Calculated properties

Formula, Space group, Case, Method, Theoretical E_gap [eV]
NbPO5, P4/nmm, +0.8% biaxial strain in the (100) plane, r2SCAN meta-GGA, 3.72
Cs2NaInF6, Fm-3m, -, revPBE0, 8.49